crystal	space group	case	functional	remark	result
BaTiO₃	C222₁	P substitutional on O (P_O) (site 3 of 5), 1/18 substitution	HSE	doubtful: it includes the strain energy of another functional's geometry	substitutional energy 6.93 eV
CaV₂O₅	P2₁/m	Na substitutional on Ca (Na_Ca), 1/4 substitution	r²SCAN	-	a-axis length 4.904 Å; unit-cell parameter b 3.574 Å; lattice parameter c 11.30 Å; average distance from the impurity site to the 8 nearest atoms 2.535 Å; volume change per atom -0.535 %
FeCo2NiPd	P-1	-	GGA-PBEsol	-	volumetric mass density 9.797 g/cm³; mean nearest-neighbour (NN) spacing 2.455 Å; a-axis length 4.357 Å; unit-cell parameter b 5.058 Å; lattice parameter c 5.692 Å; mean Ni–neighbor distance (12 nearest neighbors) 2.549 Å
Ge₂N₂O	Cm	Rh substitutional on Ge (Rh_Ge), 1/12 substitution	r2SCAN-L	doubtful: it includes the strain energy of another functional's geometry	substitutional energy 4.22 eV
OsCd₂C₆N₆	P-31m	neutral vacancy on the N sublattice (V_N), calculated in a cell of 30 atoms	r²SCAN	-	cell spin magnetic moment 1 μ_B; highest spin moment of any atom 0.323 μ_B
Zr5AgIn4	P4/mmm	(110) surface, 8.8 Å film	r2SCAN+rVV10	-	computed energy gap 0.00 eV
PdNiGe	P4/nmm	In substitutional on Pd (In_Pd), 25% In substitution	AM05	-	density of states within about 0.4 eV of the Fermi energy 0.489 states/eV per atom
ordered SrTe₁.₅Se₁.₅	Cm	-	WC	-	hole conductivity effective mass (directional harmonic mean) 0.260 m_0; median of the energy distribution of optical transitions 2.427 eV
Sc₄IrCu₂Zn	R-3m	(10-10)-oriented surface, film thickness 6.6 Å	HSE	-	E_vac − EF 3.43 eV
MgMnAu2	P4/mmm	Re substituting for Mn, 1 in 8	GAM	doubtful: it includes the strain energy of another functional's geometry	substitutional energy 3.52 eV
TaPd	P4/nmm	Pt substitutional on Pd (Pt_Pd), 1/16 substitution	r2SCAN+rVV10	-	density of states within about 0.4 eV of the Fermi energy 0.541 states/eV per atom
Ta₁₁TiAl₃C₉	Cm	near pair	PET-OMAD-S (machine-learned potential)	-	pair association energy (negative favors association) 0.316 eV